alumina (R3̄), (112̄0) slab, 9.6 Å thick film / MACE-MPA-0 (machine-learned potential) / surface energy per unit area 1.6 J/m2 [measured: Al2O3 (phase not stated): mean surface energy = 0.9 J/m²]
In3Ga4P5As2 (Cm), neutral As-on-Ga antisite (site 2 of 4), 28-atom cell, from the pure elements / DFT-PBEsol (remark: doubtful: it includes the strain energy of another functional's geometry) / E_form 2.2 eV
intermetallic Ta₂Co (I4/mcm), (101) slab, 9.7 Å thick film / revPBE / WF 3.7 eV
BiSbSe₂Te, Cl_{Te} defect in a sheet, 1 out of 7 / DFT (LDA) (remark: doubtful: it includes the strain energy of another functional's geometry) / ΔE_sub -0.4 eV
SnHfGe₂O₈ (C222), neutral Sn_{Ge} defect, 36-atom supercell / HSE06@PBE / calculated maximum bandgap in the neighbourhood of the Fermi energy 3.693 eV / calculated energy gap between occupied and unoccupied states 3.693 eV
Ta2Se (P4/nmm), (100) surface, 5.0 Å film / DFT-PBEsol / N(E) within ~0.2 eV of EF 0.671 states/eV per atom
titanium chromium carbide TiCrC₂ (R3̄m) / BLYP / N(E) within ~0.2 eV of EF 0.538 states/eV per atom / mean magnitude of the group velocity on the Fermi surface 2.653 10⁵ m/s
ZrTi3O8 (Cmmm), neutral O vacancy (site 2 of 3), 24-atom cell / DFT-PBEsol (remark: doubtful) / net μ_spin per cell 0.227 μB / largest on-site spin moment 0.106 μB